| compound | system | functional | remark | result |
|---|---|---|---|---|
| amorphous In-Ga-Zn oxide (In:Ga:Zn = 5:1:6) | O atom (bonded to 2 In and 1 Ga at 1.85 to 2.25 Å), defect-free, quenched sample 1 | r2SCAN | such values missed their lab check; a learned potential made the glass | oxygen-17 quadrupolar coupling C_Q 4.66 MHz; asymmetry parameter of the nuclear quadrupole interaction 0.62 |
| SiGe (F-43m) with Bi on 6.25% of the Si sites (1.5×10²¹ cm⁻³) | ordered alloy, periodic array of neutral dopants, at the undoped r2SCAN lattice, no spin-orbit coupling | r2SCAN | the same calculation in HSE06 missed its lab check | m*_e,opt of the undoped host in the RBA at matched carrier density 0.393 m0; rigid-band unscreened plasma energy of the pristine host at equal electron density 2.27 eV |
| P at the coincidence interface of Ir(111) with Si-terminated 3C-SiC(111) | one solute atom per 0.77 nm², matched at 4:3 surface cells, rotated by 30°, SiC strained by 1.9% and 1.9% | r2SCAN | not checked against measurements; an idealized interface, with no sites tried inside the SiC; the conductor would break within itself first | surface segregation energy E_seg^surf relative to substitution in bulk Ir, solute on the Ir fracture surface (negative if bound) -3.61 eV |
| the reaction MoF6(g) + 3 H2(g) → Mo(s) + 6 HF(g) | - | CCSD(T) with measured sublimation enthalpies | - | enthalpy change of the reaction at 298 K -1.06 eV |
| Si(100)-(2×1), with one OH and one H on each dimer, and every OH on the same side of the row | full inhibitor layer of butanethiol (bound by BuSH + OH* → C4H9S* + H2O), 1.18 nm² cell, 3.4 molecules per nm² | r2SCAN+rVV10 | this method missed its lab check on layers' densities and losses; this layer may not form | average reaction energy per molecule -0.15 eV; reaction energy for re-adsorption of the most weakly bound molecule -0.10 eV |
| zincblende SiGe | Si self-interstitial, an ordered alloy, charge +1, spin 1/2, about C1 symmetry, nucleus: Si with 4 Ge at 2.38 to 2.40 Å, 3.47 Å from the atom with the most spin | HSE06 | this charge is never the stable one; sensitive to the k-mesh; the isotropic part lacks core polarization | smallest-magnitude principal value of the ²⁹Si hyperfine tensor -17.5 MHz; intermediate-magnitude principal value of the ²⁹Si hyperfine tensor -18.9 MHz; largest-magnitude principal value of the ²⁹Si hyperfine tensor -20.6 MHz |
| the aqueous half-reaction [Fe(NH3)(H2O)5]³⁺ + e⁻ ⇌ [Fe(NH3)(H2O)5]²⁺ | - | LC-ωPBE-D3(BJ)/SMD//B3LYP-D4 with no outer waters and a literature proton hydration energy | the same calculation in ωB97M-V/SMD missed its lab check; the method's mean absolute error on like measurements is 0.44 V | E° vs SHE 1.77 V |
| formation of adsorbed 1,3-cyclohexadiene and H* from cyclo[CH2CH2CH2CHCHCH]* on Rh(111) | chd: 1,3-cyclohexadiene | rev-vdW-DF2 | - | stretched C-H bond length in the TS geometry (bond breaking) 1.48 Å; ν_imag of the transition state (magnitude, slab frozen) 829 cm⁻¹; transition-state net Bader charge of the adsorbate -0.05 e; ΔZPE‡ (forward) -0.14 eV |